- amorphous indium-zinc oxide (1:2 In:Zn), O atom (of a hydroxyl; neighbours Zn at 2.02 Å (which has 4 O), In at 2.16 Å (5 O), In at 2.34 Å (6 O); H at 1.010 Å; 1.01 Å from the defect) at interstitial H (charge +1; as a hydroxyl; nearest metals Zn at 2.4 Å, Zn at 2.6 Å, Zn at 2.6 Å, In at 2.7 Å and In at 2.8 Å), 1 eV line broadening, absolute energy scale set by the measured peak of ZnO: LAK with a full core hole on r2SCAN geometries (remark: such values missed their lab check; a learned potential made the glass) onset of the O K-edge absorption (where the cross-section reaches 0.25 Mb) 533.16 eV, centroid of the O K-edge absorption (over 528 to 548 eV) 539.68 eV, peak energy of the O K-edge absorption (1st of 2 peaks) 535.5 eV, peak energy of the O K-edge absorption (2nd of 2 peaks) 539.7 eV
- an adatom of Au on free-standing monolayer MoSi2N4: HSE06 (remark: not checked against measurements) formation energy when neutral (from fcc Au) 2.86 eV